Simulation summary

[r2SCAN] Nb₂CN in P4/mmm, No. 123: DOS near EF (about ±0.4 eV) = 0.433 states/eV per atom
[AM05] Fe₇Zn in R-3m, No. 166, dopants close together: DOS near EF (about ±0.4 eV) = 0.959 states/eV per atom, near-EF spin polarization = -16.72 %, M_tot per cell = 33.35 Bohr magnetons, largest local spin magnetic moment μ_spin = 2.418 Bohr magnetons
[PBEsol] Ga₅Pd in I4/mcm, No. 140, neutral N at an interstitial site (Nᵢ), 24 atoms per supercell (remark: doubtful): DOS near EF (about ±0.4 eV) = 0.265 states/eV per atom
[PBE] PdTeSe in P3m1, No. 156, P on the Se site (PSe), substitution level 1/9: DOS near EF (about ±0.4 eV) = 0.443 states/eV per atom
[LAK] PtRhO₄ in Cmmm, No. 65: DOS near EF (about ±0.4 eV) = 0.478 states/eV per atom
[SCAN] Al₁₀MoNb in R-3, No. 148, neutral Mo on the Nb site (MoNb), 48 atoms per supercell: DOS near EF (about ±0.4 eV) = 0.207 states/eV per atom
[MS2] TaHfC₂ in R-3m, No. 166: DOS near EF (about ±0.4 eV) = 0.265 states/eV per atom
[PBE+D3] Al₄N₂SbP in Pm, No. 6, neutral vacancy on the Al sublattice (VAl) (site 1 of 4), 32 atoms per supercell: DOS near EF (about ±0.4 eV) = 0.159 states/eV per atom